{"compound": "TiN(111), with a full layer of O in the places of the next N, and H on one O in three versus methylated amorphous SiO2 (a model of SiOCH), with 2.8 Si-CH3 and 1.4 OH per nm²", "system": "initial uptake of bis(ethylcyclopentadienyl)ruthenium after the inhibitor (dimethylamino)trimethylsilane (100 Pa; a layer with a one-molecule gap in each cell wherever it stays, which leaves SiOCH with none), precursor at 10 Pa", "method": "transition-state theory on optB88-vdW//r2SCAN+rVV10 (no better than guessing on published processes)", "remark": "r2SCAN+rVV10 missed its lab check on sticking probabilities; first steps on ideal surfaces, not a film's selectivity; one patch of a glass that a learned potential made; the slab may have a lower form; this approach missed its lab check on selectivity; uptake on SiOCH may be too high; uptake on oxidised TiN is rough", "orders of magnitude in uptake-rate ratio, oxidized TiN over SiOCH, at 250 °C": 3.9, "orders of magnitude in uptake-rate ratio, oxidized TiN over SiOCH, at 350 °C": 2.5}
{"compound": "elementary step CH2NH2* + * → CHNH2* + H* on Ni(111)", "method": "RPBE//rev-vdW-DF2", "barrier height from the adsorbed reactant to the transition state [eV]": 0.74}
{"compound": "gas-phase reaction Rh(iPr-amd)(chd) → Rh(chd) + iPr-amd", "system": "chd: 1,3-cyclohexadiene, iPr-amd: N,N'-diisopropylacetamidinato", "method": "r2SCAN-D4//PBE0-D3(BJ)", "remark": "not checked against measurements; a structure keeps a stray imaginary mode", "bond dissociation enthalpy, ΔH_298 [kJ/mol]": 412.9}
{"compound": "amorphous Si3N4 with surface densities of 4.3 NH2 and 4.3 NH per nm²", "system": "TiCl4 adsorbed on a full inhibitor layer of acetic acid (bound by AcOH + NH2* → C2H3O2* + NH3; 4.3 per nm²), less one molecule per cell,, 1.16 nm² cell, gas at 10 Pa", "method": "transition-state theory on optB88-vdW//r2SCAN+rVV10", "remark": "not checked against measurements; one patch of a glass that a learned potential made; the slab has a lower form; with estimated vibrations", "base-10 logarithm of the equilibrium fractional coverage of the intact adsorbate at 250 °C, without reactions": -0.1}